Calculated properties

Formula	Symmetry	Theory	Result
Ti$_4$ZnInO$_2$	P$\bar{6}$m2	vdW-DF3-opt1	D(E) averaged from about 0.2 eV below to about 0.2 eV above E$_F$ 0.665 states/eV per atom
PbSnS$_2$	R3m	HSE06	volume per atom 27 Å^3/atom